Calculated properties

hafnium disulfide (HfS2), neutral V_Hf defect in a sheet, 36-atom simulation cell by GGA-PBE => separation of the outermost nuclei along the surface normal 3.978 Å, mean outward displacement of first-shell atoms from the defect site -0.266 Å, max. displacement of host atoms 0.764 Å
orthorhombic nickel germanide in Pnma by GGA-PBE (remark: doubtful: it includes the strain energy of another functional's geometry) => formation energy from the elements -0.3 eV per atom
chalcopyrite cadmium germanium arsenide by GGA-PBEsol => volume per atom 25 Å³/atom
HfZr3N4 in Pmmm by r²SCAN => DOS near E_F (about ±0.4 eV) 0.304 states/eV per atom